{"compound": "gallium zinc oxide (amorphous, 1 Ga per 2 Zn)", "system": "O atom (bonded to 2 Ga and 1 Zn; 2.87 Å from the defect) at interstitial H (charge -1; as a hydroxyl; nearest metals Zn at 2.5 Å, Ga at 2.5 Å, Zn at 2.6 Å, Zn at 2.7 Å and Zn at 3.0 Å)", "method": "DFT-r2SCAN", "remark": "such values missed their lab check; a learned potential made the glass; metals trap two of the electrons, and in HSE06 such forms are almost never as stable as charge +1; includes a lasting rearrangement of the glass", "electric quadrupole coupling constant C_Q of the O-17 nucleus [MHz]": 5.26, "quadrupole asymmetry parameter η": 0.38}
{"compound": "InGaZnO4", "space_group": "P2/m, #10", "system": "N_O-N_O pair, Ga and Zn ordered in rows, charge +1, spin 1/2, on the O site with 2 Ga and 2 Zn at a mean 1.99 Å and the O site with 2 Ga and 2 Zn at a mean 1.99 Å, about C2h symmetry, nucleus: In with 6 O at 2.17 to 2.22 Å, 5.34 Å from the atom with the most spin, mean of 4 alike", "method": "DFT-HSE06", "remark": "the isotropic part lacks core polarization", "A(¹¹⁵In) principal value (smallest in magnitude) [MHz]": 1.10, "indium-115 hyperfine tensor eigenvalue with the second-largest absolute value [MHz]": 1.16, "principal ¹¹⁵In hyperfine coupling constant of largest magnitude [MHz]": 1.71}
{"compound": "bare β-Ga2O3(010)", "system": "ordered monolayer of the thiol C4H10S (R-SH → RS* + H*, R = butyl, H* on a surface anion), 2.91 molecules per nm², 2 per cell", "method": "rev-vdW-DF2", "remark": "this kind of calculation missed its lab check; such changes were mostly too negative", "Φ_coated − Φ_uncoated (step in E_vac at zero band bending) [eV]": -1.14}
{"compound": "hydroxylated m-HfO2(-111) surface with 2.3 nm⁻² terminal OH, 2.3 nm⁻² bridging OH and 2.3 nm⁻² H2O", "system": "reaction O-H* + AlCl3 → O-AlCl2* + HCl (first ligand exchange), 1.31 nm² surface cell", "method": "HSE06-D3(BJ)//r²SCAN+rVV10", "remark": "other bonds change too", "theoretical E_LUMO − E_HOMO of the thin slab in the TS configuration (surface states counted) [eV]": 5.66, "theoretical band gap of the thin slab after the reaction step (surface states included, any gas-phase product removed) [eV]": 5.70, "vacuum-referenced highest occupied level of the reacted slab once any volatile product has desorbed [eV]": -7.80, "slab LUMO energy relative to vacuum after the reaction step (any gaseous product removed) [eV]": -2.09}
{"compound": "indium zinc oxide (amorphous, 5 In per 1 Zn)", "system": "O atom (bonded to 3 In; 3.46 Å from the defect) at an O vacancy (charge +2; the missing O was bonded to 3 In; nearest metals In at 2.3 Å, In at 2.5 Å, In at 3.2 Å, In at 3.6 Å and In at 3.7 Å)", "method": "LAK on r²SCAN geometries", "remark": "such values missed their lab check; a learned potential made the glass; includes a lasting rearrangement of the glass", "electric quadrupole coupling constant C_Q of the O-17 nucleus [MHz]": -3.70}
{"compound": "Ru(0001) with a (2×2) O adlayer at quarter-monolayer coverage in hcp hollows", "system": "band of the antisymmetric Ti-O stretch of O bonded to three Ru and Ti (mixed with the Ru-O stretch of O bonded to three Ru and Ti; one mode per cell) at the reacting site after the step TiCl4 → TiCl3* + Cl*, 1.0 nm² supercell", "method": "r²SCAN+rVV10", "remark": "such values missed their lab check in r2SCAN+rVV10; the product may have lower forms", "harmonic vibrational frequency [1/cm]": 524}
{"compound": "layered hexagonal (held flat) AlN with C on 4.17% of the anion sites and O on 4.17% of the anion sites", "system": "fully relaxed Al48C2N44O2 supercell", "method": "DFT (LDA)", "remark": "not checked against measurements", "lattice parameter a [angstrom]": 3.279, "c-axis lattice parameter [angstrom]": 4.124}
{"compound": "reaction 1/2 Al(CH3)3(g) + NiCl2(g) → Ni(s) + 1/2 Al(CH3)Cl2(g) + CH3Cl(g)", "method": "ωB97M(2) with measured sublimation enthalpies", "remark": "the same calculation in ωB97M-V missed its lab check", "ΔrH(298 K) [eV]": -1.85}
{"compound": "otherwise passivated Si(001)-(2×1):H surface", "system": "reaction F* + H* → HF(g) (recombinative desorption) at facing atoms of two dimer rows (Ge-F and Ge-H), 2.36 nm² surface cell", "method": "transition-state theory on HSE06-D3(BJ)//r²SCAN+rVV10 with a ωB97M-V cluster correction", "remark": "r2SCAN+rVV10 missed its lab check on barriers; a state with two lone dangling bonds may have a lower, spin-polarized form", "lg(k/s⁻¹) for passage through the transition state at 400 °C": -3.8, "lg(k/s⁻¹) for passage through the transition state at 600 °C": 0.1, "lg(k/s⁻¹) for passage through the transition state at 800 °C": 2.6, "lg(k/s⁻¹) for passage through the transition state at 1000 °C": 4.3}
{"compound": "wurtzite GaN", "space_group": "P63mc", "system": "Ge on Ga's site next to interstitial N, net spin 1 μB at charge +1 and 0 μB at charge 0", "method": "DD-r²SCAN", "remark": "such barriers missed their lab check, and real ones can be far lower", "classical electron-capture energy barrier from the crossing of the configuration-coordinate curves, initial charge +1 [eV]": 0.35, "electron capture barrier from Marcus theory (initial charge state +1) [eV]": 0.21, "hole capture barrier from Marcus theory (initial charge state 0) [eV]": 0.51}
{"compound": "clean β-Si3N4(10-10) slab", "system": "C atom (in CH3; bonded to 3 H, and to Si of the surface; one of 2 alike) of reacted InMe3 (split into CH3In (on N) and 2 × CH3 (on Si)), at a coverage of 0.76/nm²", "method": "r²SCAN ΔSCF on r²SCAN+rVV10 geometries", "remark": "not checked against measurements; other products may be lower", "C 1s binding energy shift with respect to C bound to 3 H and one In in gaseous trimethylindium [eV]": 0.99, "C 1s ΔEi, initial-state part, relative to C bonded to 3 H and In in gaseous TMIn [eV]": 1.57, "ΔEFS(C 1s) relative to C bonded to 3 H and In in gaseous InMe3 [eV]": -0.58}
{"compound": "the first transition state in the aqueous oxidation of the Si-Si bond of SiF-Si at a corner of a ten-atom cage cut from silicon and capped with H, as on a (111) face (a cluster model of silicon) by H2O2 with HCl", "system": "3 further explicit waters, etchant at 1 mol/L, its parts already together, multistep oxidation; at this point: Si-O forms and H transfer", "method": "ωB97M-V/SMD//B3LYP-D4", "bond order (Wiberg) of the Si–Si linkage to the departing fragment": 0.91, "IAO charge on the central Si atom [e]": 0.75, "IAO charge on the leaving Si [e]": 0.17, "Si-O WBO (bond being formed)": 0.32}
{"compound": "ordered Hf0.5Zr0.5O2", "space_group": "Pc, #7", "system": "W_Hf-O_i pair, polar orthorhombic phase, Hf and Zr in alternate (001) planes, charge -1, spin 1/2, about C1 symmetry, nucleus: O with 1 W at 1.97 Å, 1 Hf at 2.07 Å and 1 Zr at 2.28 Å, 1.97 Å from the atom with the most spin", "method": "r²SCAN on HSE06 geometries", "e²qQ/h for ¹⁷O [MHz]": -2.33, "net spin within the atom's Voronoi cell [electrons]": 0.042}
{"compound": "one Ga atom on a free-standing 1H-MoSe2 sheet with a MoSe3 vacancy complex cut from the top side, three Se neighbours of the missing Mo being absent", "method": "HSE06+rVV10 on r²SCAN+rVV10 geometries", "remark": "not checked against measurements; a trap on the path costs more to leave; from below, a trap on the path costs more to leave; leaving the opening costs more", "crossing barrier from the upper face to the lower face, with the landed adatom as initial state [eV]": 0.21, "Ea for penetration of the sheet from below, from the landing site [eV]": 0.12}
{"compound": "single C atom inserted into amorphous Ti35Si22N43", "system": "averaged over cells, excluding ZPE", "method": "RPBE on rescaled r²SCAN geometries", "remark": "not checked against measurements; a most stable site has a host atom moved to another place, and a lower one may have been missed; a site's energy may be too low, if the glass itself settled; a cell of the glass isn't fully settled; a learned potential made the glass", "Es at the most stable site per atom (diamond reference) [eV]": -0.21}
{"compound": "alpha-quartz GeO2", "space_group": "P3121, #152", "system": "N_O, μ_tot(q = 0) = 1 μB, μ_tot(q = -1) = 0 μB", "method": "DD-r²SCAN", "remark": "such barriers missed their lab check, and real ones can be far lower", "classical electron-capture energy barrier from the crossing of the configuration-coordinate curves, initial charge 0 [eV]": 0.57, "electron capture barrier from Marcus theory (initial charge state 0) [eV]": 0.58}
{"compound": "Si-terminated MnP-type RhSi(011) with one Si atom replaced by Sc at a depth of 1.4 Å", "system": "lattice constants ordered b < a < c", "method": "r²SCAN+rVV10 on rescaled rev-vdW-DF2 geometries", "remark": "the same calculation in rev-vdW-DF2 missed its lab check on pure metals", "E_sub (Sc replacing Si, solid Sc and Si as references) [eV]": 1.04, "segregation energy relative to the equivalent site 4.2 Å below the surface (negative if this site is favored) [eV]": -0.04}
{"compound": "(2×1)-reconstructed silicon (100) surface with one fluorine atom bonded to each dimer atom", "system": "one impact of a neutral 5 eV F atom, incidence normal to the surface, impact site 0.1 Å from the uppermost Si atom, passing 0.59 Å from F sitting 1.5 Å above the top and 0.10 Å from Si sitting at the top, target at 0 K, depths relative to the host's topmost atom, positive down", "method": "r²SCAN molecular dynamics", "remark": "the total energy wasn't well conserved; one trajectory, not a mean", "Ek(slab) after 459.1 fs [eV]": 2.98}
{"compound": "MgO", "space_group": "Fm-3m", "system": "Ga on Mg's site next to interstitial H, charge +1, spin 1/2, about C4v symmetry, nucleus: Mg with 6 O at 1.93 to 2.12 Å, 2.97 Å from the atom with the most spin", "method": "DFT-HSE06", "remark": "this charge is never the stable one; the isotropic part lacks core polarization", "isotropic HFCC of magnesium-25 [MHz]": -8.77, "anisotropic ²⁵Mg hyperfine coupling constant b (A∥ = a + 2b) [MHz]": -0.74}
{"compound": "wurtzite-phase Al0.67Sc0.33N in which arsenic occupies 8.33% of the anion positions", "system": "zero stress, one Al32Sc16N44As4 special quasirandom structure (SQS)", "method": "DFT-HSE06", "remark": "the same calculation in r2SCAN+rVV10 missed its lab check", "electromechanical coupling coefficient k_t² [%]": 8.4}
{"compound": "NbSi2", "space_group": "P6222, #180", "system": "Al_Si", "method": "PBEsol on r²SCAN geometries", "remark": "not checked against measurements", "solution energy of Al relative to bulk Al and bulk Si [eV]": 0.42}
{"compound": "Ti2AlN", "space_group": "P63/mmc", "system": "B trapped at a vacancy of Al, B next to 6 Al and 6 Ti, including the vacancy's formation, B taken from B2H6 with release of H2, removed Al referred to the pure element", "method": "PBEsol on rescaled r²SCAN geometries", "remark": "not checked against measurements", "heat of solution without zero-point correction [eV]": 2.28, "impurity solution energy after r2SCAN zero-point correction [eV]": 1.88}
{"compound": "diamond(100)-(2×1), with one H on each dimer atom, after adsorbing 1.0 HF per nm²", "system": "reaction HF(g) → HF(surface, split or whole), 1.01 nm² cell", "method": "RPBE//r²SCAN+rVV10", "remark": "r2SCAN+rVV10 missed its lab check on metals; a rebuilt layer, which a real surface needn't reach", "avg. reaction energy, zero to current coverage [eV]": 1.69}
{"compound": "zinc blende CdTe", "space_group": "F-43m, #216", "system": "Ag_Cd-Na_Cd pair, charge 0, Cs symmetry, local vibrational mode: the 2nd highest of 4 found about its light atoms, mostly of atoms other than the defect's Na", "method": "DFT-r2SCAN", "remark": "may lie within the host's longitudinal optical band", "harmonic frequency [1/cm]": 166, "harmonic vibrational frequency (64-site supercell, single k-point) [1/cm]": 169}
{"compound": "SiH2(NEt2)2 adsorbed on hydroxylated wurtzite ZnO(0001), with 5.6 bridging OH per nm²", "system": "0.69 intact molecules per nm²", "method": "r²SCAN+rVV10", "remark": "the slab has an unscreened polarization field; a bond of the surface opens", "distortion energy of the surface on adsorption [eV]": 3.60, "energy cost of distorting the adsorbate from its free geometry to its adsorbed geometry [eV]": 4.86, "interaction term of the adsorption energy, with adsorbate and surface in their deformed geometries [eV]": -10.50, "adsorption energy contribution from nonlocal vdW correlation [eV]": -0.97}
{"compound": "amorphous Ga-Zn oxide (Ga:Zn = 5:1)", "system": "O atom (bonded to 2 Ga and 1 Zn; 2.67 Å from the defect) at an O vacancy (charge 0; the missing O was bonded to 2 Ga and 1 Zn; nearest metals Ga at 1.6 Å, Ga at 1.6 Å, Zn at 2.3 Å, Ga at 2.9 Å and Ga at 3.2 Å)", "method": "DFT-r2SCAN", "remark": "such values missed their lab check; a learned potential made the glass", "electric quadrupole coupling constant C_Q of the O-17 nucleus [MHz]": 5.71, "quadrupole asymmetry parameter η": 0.49}
{"compound": "4H-SiC", "system": "Ti_Si-O_i pair, 4H polytype, charge -2, on the Si site with 4 C at 1.88 to 1.89 Å, atom: O with 3 Si at 1.77 to 1.80 Å, 1 Ti at 1.90 Å and 3 C at 2.29 to 2.31 Å, part of the defect", "method": "HSE06 ΔSCF on r²SCAN geometries", "remark": "such values missed their lab check", "O 1s core-level binding energy shift relative to substitutional O on the C site in charge state +2 [eV]": -4.67}
{"compound": "phosphorus-doped oxide (PSG) with 1 P per 8 Si (Si32P4O74 cell)", "system": "reaction P-O + CH3OH → P-OCH3 + H-O of one molecule with one P-O bond, for cleavage of an individual 1.59 Å P–O bond chosen for a low-lying transition state, target P bearing 4 O, departing O shared by 1 P and 1 Si, bridging angle 136°", "method": "rev-vdW-DF2 on r²SCAN+rVV10 geometries", "remark": "the same calculation in r2SCAN+rVV10 missed its lab check on reaction energies; the glass is a bond-switching model", "E(product) − E(empty glass) − E(free molecule) [eV]": -0.74}
{"compound": "KTaO3 with the perovskite structure", "system": "R-3m film in (111) orientation, strained -2% along both in-plane directions, a ≤ b ≤ c in the pseudocubic basis", "method": "PBEsol on r²SCAN+rVV10 geometries", "remark": "not checked against measurements", "average Born effective charge of K along the a axis [e]": 1.15, "mean Born effective charge Z*bb of K [e]": 1.15, "mean Born effective charge Z*cc of K [e]": 1.15, "average Born effective charge of Ta along the a axis [e]": 8.73, "mean Born effective charge Z*bb of Ta [e]": 8.73, "mean Born effective charge Z*cc of Ta [e]": 8.73}
{"compound": "a shorted capacitor of polar (Pca21) Hf0.5Zr0.5O2 (111) between Pt(111) electrodes", "system": "6 cation planes thick, ordered alloy, fcc Pt strained to fit the film, abrupt single-domain model, polarization counted from cubic fluorite, with 1/2 O removed and 1/2 N added for each outermost cation at its top interface, at the bottom electrode", "method": "PBEsol with a finer k-mesh on r²SCAN+rVV10 geometries", "remark": "the same calculation in r2SCAN+rVV10 missed its lab check; an electrode reconstructed; includes any change in the interface's bonding", "n-type Schottky barrier for P away from the electrode relative to P toward it [eV]": 0.04}
{"compound": "a-SiO2 with 4.1 surface OH sites per nm²", "system": "band of the antisymmetric C-H stretch of CH2 bonded to two C (one mode per cell) at the reacting site before the step O-H* + O-Ru(EtCp)* → (O)2Ru* + EtCpH (earlier: Ru(EtCp)(dmpd) binds at O-H and loses dmpd as Hdmpd; dmpd = 2,4-dimethylpentadienyl), 1.5 nm² supercell", "method": "rev-vdW-DF2", "remark": "not checked against measurements; one small patch, and a learned potential made the glass", "per-cell infrared absorption intensity for light polarized normal to the surface [km/mol]": 0.8}
{"compound": "the gas-phase protolysis CuI + HN(CH3)2 → Cu(N(CH3)2) + HI", "method": "PBE0-D3(BJ)//ωB97X-D3(BJ)", "remark": "the same calculation in ωB97M-V missed its lab check on transition metals' reaction enthalpies", "enthalpy of reaction at 298 K [kJ/mol]": 191.8}